DFT results

| Formula | Space group | System | Theory | Result | lab value |
|---|---|---|---|---|---|
| (111)-oriented body-centered cubic gold surface | - | 3.7 Å film | GGA-PBEsol | surface energy γ 1.35 J m-2 | Au (fcc, Fm-3m): mean surface energy 1.4 J/m² |
| (10-10)-oriented NiCdSn$_2$ surface | P-3m1, no. 164 | 3.7 Å film | GGA-PBE | workfunction 4.27 eV | - |